First-principles data

Within r²SCAN ΔSCF, As-site N (N_As) in AsGa (charge 0, atom: As with 4 Ga at 2.45 to 2.50 Å, 3.9 Å from the defect) (remark: such values missed their lab check; one k-point can split like atoms by about 0.3 eV) is found to have a core-level As 3d binding-energy shift (relative to the perfect crystal) of -0.02 eV, an initial-state part of the As 3d shift (relative to the perfect crystal) of 0.00 eV and a final-state (screening) part of the As 3d shift (relative to the perfect crystal) of -0.02 eV.